Simulation summary

formula, system, method, remark, result
amorphous In-Ga-Zn oxide (In:Ga:Zn = 3:2:1), "Ga atom (bonded to 4 O; 3.93 Å from the defect) (the lower in coupling of 2 such) at an O vacancy holding one H (charge +1; as H on metal; the missing O was bonded to 3 In and 1 Ga; nearest metals Ga at 2.1 Å, In at 2.2 Å, In at 2.3 Å, In at 2.6 Å and Zn at 3.6 Å)", LAK on r2SCAN geometries, such values missed their lab check; a learned potential made the glass, ⁷¹Ga quadrupole coupling constant (C_Q) 24.2 MHz
"InGaZnO₄ (amorphous, low density, 4.75 g/cm³)", "Ga atom (bonded to 4 O; 3.24 Å from the defect) at interstitial H (charge -1; as H on metal; nearest metals In at 1.7 Å, In at 3.0 Å, Ga at 3.2 Å, In at 3.3 Å and Zn at 3.6 Å)", LAK on r2SCAN geometries, such values missed their lab check; a learned potential made the glass; usually not the lowest form at this charge, ⁷¹Ga quadrupole coupling constant (C_Q) -14.9 MHz
amorphous In-Ga oxide (In:Ga = 1:5), "Ga atom (bonded to 4 O; 3.53 Å from the defect) at an O vacancy (charge 0; the missing O was bonded to 3 Ga; nearest metals Ga at 1.5 Å, Ga at 1.8 Å, Ga at 2.1 Å, Ga at 3.2 Å and Ga at 3.5 Å)", HSE06 on r2SCAN geometries, such values missed their lab check; a learned potential made the glass, ⁷¹Ga quadrupole coupling constant (C_Q) -17.5 MHz
non-crystalline In–Ga–Zn oxide with [In]:[Ga]:[Zn] = 1:2:1, "Ga atom (bonded to 5 O at 1.82 to 2.18 Å), sample 2, generated by quenching, no defect introduced", LAK on r2SCAN geometries, such values missed their lab check; a learned potential made the glass, ⁷¹Ga quadrupole coupling constant (C_Q) -30.5 MHz
amorphous Ga-Zn oxide (Ga:Zn = 1:2), "Ga atom (bonded to 4 O; 3.85 Å from the defect) at an O vacancy (charge 0; the missing O was bonded to 1 Ga and 2 Zn; nearest metals Zn at 1.4 Å, Ga at 1.5 Å, Zn at 2.2 Å, Ga at 3.2 Å and Ga at 3.5 Å)", LAK on r2SCAN geometries, such values missed their lab check; a learned potential made the glass, ⁷¹Ga quadrupole coupling constant (C_Q) 21.4 MHz
amorphous Ga2O3, "Ga atom (bonded to 4 O; 3.82 Å from the defect) at an O vacancy holding one H (charge +1; as H on metal; the missing O was bonded to 4 Ga; nearest metals Ga at 1.8 Å, Ga at 2.1 Å, Ga at 2.2 Å, Ga at 2.3 Å and Ga at 3.4 Å)", HSE06 on r2SCAN geometries, such values missed their lab check; a learned potential made the glass, ⁷¹Ga quadrupole coupling constant (C_Q) 24.8 MHz
amorphous In-Ga-Zn oxide (In:Ga:Zn = 1:3:6), "Ga atom (with a share of the trapped electrons; neighbours O at 1.80, 1.81 and 1.83 Å; nearest metal Zn at 3.08 Å; 2.48 Å from the defect) at an O vacancy (charge 0; the missing O was bonded to 1 Ga and 3 Zn; nearest metals Zn at 1.4 Å, Zn at 1.6 Å, Zn at 2.0 Å, Ga at 2.5 Å and Zn at 2.9 Å)", HSE06 on r2SCAN geometries, such values missed their lab check; a learned potential made the glass, ⁷¹Ga quadrupole coupling constant (C_Q) 58.2 MHz; η (EFG) 0.27
non-crystalline In–Ga–Zn oxide with [In]:[Ga]:[Zn] = 3:1:1, "Ga atom (bonded to 5 O at 1.90 to 2.05 Å), sample 1, generated by quenching, no defect introduced", DFT-r2SCAN, such values missed their lab check; a learned potential made the glass, ⁷¹Ga quadrupole coupling constant (C_Q) 16.1 MHz; η (EFG) 0.11